a-In–Ga–Zn–O with cation ratio In:Ga:Zn = 1:2:1, O atom (bonded to 2 Ga and 1 Zn; to 3 Ga without the defect; 2.59 Å from the defect) at an O vacancy holding one H (charge -1; as H on metal; the missing O was bonded to 3 Ga; nearest metals In at 1.6 Å, Zn at 1.7 Å, In at 2.6 Å, Ga at 2.7 Å and Zn at 3.9 Å) by DFT-r2SCAN (remark: such values missed their lab check; a learned potential made the glass; metals trap two of the electrons, and in HSE06 such forms are almost never as stable as charge +1) => quadrupole coupling C_Q of ¹⁷O 4.71 MHz, field-gradient asymmetry η 0.36
gaseous AlCl(OH2), name: aquachloroaluminium by ωB97M-V//ωB97X-D3(BJ) => Al 3p share of the extra electron's orbital in the fragmented anion 91 %, Cl 3p share of the extra electron's orbital in the fragmented anion 4 %, root-mean-square radius of the extra electron's orbital in the fragmented anion 2.7 Å
hydroxylated monoclinic HfO2(-111), with 2.3 terminal OH and 2.3 bridging OH per nm², surface Hf atom (bonded to 6 O, and to N of the adsorbate; 1.8 Å below the adsorbate-free surface's top heavy atom) beside the adsorbed product of the step O-Hf(NEtMe)3* → O-HfH(NEtMe)2* + MeN=CHMe (earlier: Hf(NEtMe)4 binds at O-H and loses NEtMe as HNEtMe), coverage 0.76 per nm² by HSE06 ΔSCF on r2SCAN+rVV10 geometries (remark: its lab check passed, but had no case like this; the product may have lower forms; less sure for a transition metal in a compound) => core-level Hf 4f7/2 binding-energy shift (relative to the substrate's own line) 0.06 eV
amorphous In2O3, In atom (bonded to 5 O; 2.58 Å from the defect) at interstitial H (charge +1; as a hydroxyl; nearest metals In at 2.6 Å, In at 2.6 Å, In at 2.9 Å, In at 3.0 Å and In at 3.2 Å) by DFT-r2SCAN (remark: not checked against measurements; a learned potential made the glass; without the cell's charged background, about 0.2 eV higher per unit of positive charge; with the core hole its sign may differ) => initial-state In 1s binding-energy shift (relative to its element's mean in the defect-free film) -0.02 eV, initial-state In 1s binding-energy shift (relative to the same atom without the defect) 0.24 eV
Cu on the Sc site at the coincidence interface between Al3Sc(111) and Ti-terminated TiN(111), one solute atom per 0.87 nm², matched at 1:4 surface cells, rotated by 0°, TiN strained by -3.4% and -3.4% by DFT-PBEsol (remark: the same calculation in r2SCAN missed its lab check; an idealized interface, with no sites tried inside the TiN; the conductor would break within itself first) => Rice-Wang change in the work of separation per solute atom (negative if embrittling) (solute on the TiN fracture surface) 1.47 eV
gaseous SnClBr, name: bromochlorotin by B2GP-PLYP-D3(BJ)//ωB97X-D3(BJ) (remark: not checked against measurements) => vertical ionization energy 9.90 eV, adiabatic ionization energy 9.71 eV, vertical electron affinity 1.38 eV, adiabatic electron affinity 1.62 eV, anion vertical detachment energy 1.74 eV
breithauptite (NiSb), r2SCAN structure by LAK + Boltzmann transport with a constant relaxation time (remark: the same calculation in r2SCAN missed its lab check on Hall coefficients for a constant mean free path; the mean Hall coefficient's sign depends on the scattering that is assumed) => ordinary weak-field Hall coefficient at 295 K (negative if electron-like) (field along a) 1.05 ×10⁻¹⁰ m³/C, ordinary weak-field Hall coefficient at 295 K (negative if electron-like) (field along c) -0.553 ×10⁻¹⁰ m³/C, ordinary weak-field Hall coefficient at 295 K (negative if electron-like) (averaged over directions) 0.514 ×10⁻¹⁰ m³/C
gas-phase dissociative electron attachment e⁻ + Si(OtBu) → Si + OtBu⁻ by PBE0-D3(BJ)//ωB97X-D3(BJ) (remark: not checked against measurements) => thermochemical threshold energy at 0 K 2.81 eV